Simulation summary

With band alignment (HSE06, as a correction to r2SCAN+rVV10), we obtain for the (010) face of CdLiNaGeS$_{4}$ in Pc, #7 (against: water) a band-edge margin for hydrogen production at pH 7 with the HSE06 hybrid functional of 1.39 eV, an OER driving force of photogenerated holes at pH 7 from HSE06 of 0.75 eV and a HSE06 limiting driving force for water splitting at pH 7 on the most stable surface of 0.75 eV.
With r²SCAN, we obtain for OsHf$_{6}$Te$_{2}$ in P-62m, #189 a theoretical bandgap of 0.00 eV.
When GeS (Pnma) is measured, the formation enthalpy is -69 kJ/mol (298 K). Calculations on GeS in Pmc2$_{1}$, #26 with r2SCAN+rVV10 yield an E$_{form}$ of -0.26 eV per atom.
With HSE, we obtain for ZnBeO2 in Pca21 a theoretical minimum vertical gap between the valence and conduction bands of 4.70 eV, a calculated density of 4.91 g/cm^3 and a decomposition energy (negative if stable) of 47 meV per atom.